Formula	Symmetry	System	Theory	Remark	Result
Co4ZnGa3	R-3m	(11-20) surface, 4.0 Å film	DFT (PBEsol)	-	average nearest-neighbour interatomic distance 2.423 Å; height difference between the highest and lowest nuclei in the film 2.808 Å; separation of the closest pair of atoms 2.357 Å
EuCuGa₃	I4mm	(100) face, d_slab = 6.3 Å	DFT (PBEsol)	not the ground state	average nearest-neighbour interatomic distance 2.568 Å; height difference between the highest and lowest nuclei in the film 4.423 Å; separation of the closest pair of atoms 2.358 Å
Pd₈In	I4/mmm	(110) face, d_slab = 17.6 Å	r2SCAN meta-GGA	-	average nearest-neighbour interatomic distance 2.771 Å; height difference between the highest and lowest nuclei in the film 15.80 Å; separation of the closest pair of atoms 2.764 Å
TiNbNi₂Zn₂	P3̄m1	(101̄0) face, d_slab = 14.7 Å	r2SCAN meta-GGA	-	average nearest-neighbour interatomic distance 2.482 Å; height difference between the highest and lowest nuclei in the film 13.71 Å; separation of the closest pair of atoms 2.364 Å
NbSiC₂	Pmn2₁	(100) face, d_slab = 7.9 Å	r2SCAN meta-GGA	-	average nearest-neighbour interatomic distance 1.896 Å; height difference between the highest and lowest nuclei in the film 6.485 Å; separation of the closest pair of atoms 1.803 Å
NiVO₄	C2/c	(110) face, d_slab = 4.5 Å	r2SCAN meta-GGA	-	average nearest-neighbour interatomic distance 1.785 Å; height difference between the highest and lowest nuclei in the film 2.045 Å; separation of the closest pair of atoms 1.723 Å
InAl₂AsSb₂	Imm2	(010) face, d_slab = 12.9 Å	HSE06 hybrid DFT	-	average nearest-neighbour interatomic distance 2.556 Å; height difference between the highest and lowest nuclei in the film 11.49 Å; separation of the closest pair of atoms 2.435 Å
Pd₂Ni₆N	Fm3̄m	(111) face, d_slab = 4.2 Å	r2SCAN meta-GGA	-	average nearest-neighbour interatomic distance 2.016 Å; height difference between the highest and lowest nuclei in the film 2.410 Å; separation of the closest pair of atoms 1.848 Å
LaAu₃As₂	P1̄	(100) face, d_slab = 8.4 Å	DFT (PBEsol)	-	average nearest-neighbour interatomic distance 2.575 Å; height difference between the highest and lowest nuclei in the film 7.488 Å; separation of the closest pair of atoms 2.456 Å
NaRuPb₂O₆	P2₁/c	(001) face, d_slab = 8.1 Å	r2SCAN meta-GGA	-	average nearest-neighbour interatomic distance 2.010 Å; height difference between the highest and lowest nuclei in the film 7.880 Å; separation of the closest pair of atoms 1.772 Å
NaPSe₃	P1̄	(100) face, d_slab = 5.9 Å	r2SCAN meta-GGA	-	average nearest-neighbour interatomic distance 2.326 Å; height difference between the highest and lowest nuclei in the film 4.019 Å; separation of the closest pair of atoms 2.121 Å
La₅In₃	I4/mcm	(101) face, d_slab = 11.0 Å	r2SCAN meta-GGA	-	average nearest-neighbour interatomic distance 3.266 Å; height difference between the highest and lowest nuclei in the film 9.558 Å; separation of the closest pair of atoms 3.038 Å
Pd₂CuAl	I4/mmm	(100) face, d_slab = 10.0 Å	r2SCAN meta-GGA	-	average nearest-neighbour interatomic distance 2.584 Å; height difference between the highest and lowest nuclei in the film 8.062 Å; separation of the closest pair of atoms 2.558 Å
Mg3In2Ga	-	(010) film, about 14 Å thick ({110} on the underlying tetragonal axes), with Pb for the outermost Ga	DFT (PBEsol)	-	average nearest-neighbour interatomic distance 3.013 Å; thickness between the outermost atoms 11.64 Å; distance from a substituted site to the nearest host atom in the film 3.132 Å
scrutinyite (plumbic oxide)	-	(010) face, d_slab = 14.8 Å	r2SCAN meta-GGA	-	average nearest-neighbour interatomic distance 2.121 Å; height difference between the highest and lowest nuclei in the film 13.80 Å; separation of the closest pair of atoms 2.086 Å
TaRh₈	I4/mmm	(110) face, d_slab = 11.4 Å	r2SCAN meta-GGA	-	average nearest-neighbour interatomic distance 2.669 Å; height difference between the highest and lowest nuclei in the film 9.464 Å; separation of the closest pair of atoms 2.653 Å
CdZnS2	Pmc21	(110) surface, 3.4 Å film	HSE06 hybrid DFT	-	average nearest-neighbour interatomic distance 2.309 Å; height difference between the highest and lowest nuclei in the film 1.698 Å; separation of the closest pair of atoms 2.259 Å
Cs2SnCl2At2	I4/mmm	(100) surface, 8.3 Å film	HSE06 hybrid DFT	-	average nearest-neighbour interatomic distance 3.160 Å; height difference between the highest and lowest nuclei in the film 5.677 Å; separation of the closest pair of atoms 2.709 Å
NaZr₂AsTe₂	R3̄m	(112̄0) face, d_slab = 7.9 Å	r2SCAN meta-GGA	-	average nearest-neighbour interatomic distance 2.776 Å; height difference between the highest and lowest nuclei in the film 6.827 Å; separation of the closest pair of atoms 2.600 Å
Rb₂GeClBr₃	Immm	(100) face, d_slab = 5.2 Å	HSE06 hybrid DFT	-	average nearest-neighbour interatomic distance 2.848 Å; height difference between the highest and lowest nuclei in the film 2.976 Å; separation of the closest pair of atoms 2.380 Å
TaWO₄	-	(100) surface slab, approximately 8 Å in thickness, {001}-oriented in the parent tetragonal frame, niobium in place of the outermost tantalum	DFT (PBEsol)	-	average nearest-neighbour interatomic distance 1.936 Å; thickness between the outermost atoms 7.278 Å; distance from a substituted site to the nearest host atom in the film 1.871 Å
HfWSi₂C₄	P3m1	(112̄0) face, d_slab = 4.8 Å	r2SCAN meta-GGA	-	average nearest-neighbour interatomic distance 1.904 Å; height difference between the highest and lowest nuclei in the film 3.634 Å; separation of the closest pair of atoms 1.779 Å
LaYPd₂In₄	Amm2	(010) face, d_slab = 9.1 Å	r2SCAN meta-GGA	-	average nearest-neighbour interatomic distance 2.812 Å; height difference between the highest and lowest nuclei in the film 7.144 Å; separation of the closest pair of atoms 2.721 Å
NiAs-type titanium(II) selenide	-	(112̄0) face, d_slab = 10.1 Å	r2SCAN meta-GGA	-	average nearest-neighbour interatomic distance 2.518 Å; height difference between the highest and lowest nuclei in the film 9.009 Å; separation of the closest pair of atoms 2.415 Å
Co₃Zn	R3̄m	(101̄0) face, d_slab = 5.1 Å	DFT (PBEsol)	-	average nearest-neighbour interatomic distance 2.388 Å; height difference between the highest and lowest nuclei in the film 4.577 Å; separation of the closest pair of atoms 2.313 Å
SnMoSe3Te	Pm	sheet, 2 layers	r2SCAN+rVV10	-	average nearest-neighbour interatomic distance 2.605 Å; thickness between the outermost atoms 9.954 Å; mean interlayer distance 6.386 Å
BaZnGa	Pnma	(010) surface, 7.3 Å film	r2SCAN meta-GGA	-	average nearest-neighbour interatomic distance 2.858 Å; height difference between the highest and lowest nuclei in the film 5.607 Å; separation of the closest pair of atoms 2.607 Å
Zr₄N	Cmce	(110) face, d_slab = 5.6 Å	r2SCAN meta-GGA	-	average nearest-neighbour interatomic distance 2.172 Å; height difference between the highest and lowest nuclei in the film 3.626 Å; separation of the closest pair of atoms 2.088 Å
SrZrPdTe₃	P2₁/m	(010) face, d_slab = 6.2 Å	r2SCAN meta-GGA	-	average nearest-neighbour interatomic distance 2.817 Å; height difference between the highest and lowest nuclei in the film 5.592 Å; separation of the closest pair of atoms 2.638 Å
MoPt₃Cu₂	P4/mmm	(101) face, d_slab = 5.3 Å	r2SCAN meta-GGA	-	average nearest-neighbour interatomic distance 2.540 Å; height difference between the highest and lowest nuclei in the film 4.463 Å; separation of the closest pair of atoms 2.454 Å
HgZn₂SSe₂	I4̄m2	(100) face, d_slab = 6.0 Å	HSE06 hybrid DFT	-	average nearest-neighbour interatomic distance 2.416 Å; height difference between the highest and lowest nuclei in the film 4.580 Å; separation of the closest pair of atoms 2.313 Å
AgCu₄	P4/nmm	(001) face, d_slab = 17.1 Å	DFT (PBEsol)	-	average nearest-neighbour interatomic distance 2.520 Å; height difference between the highest and lowest nuclei in the film 14.88 Å; separation of the closest pair of atoms 2.477 Å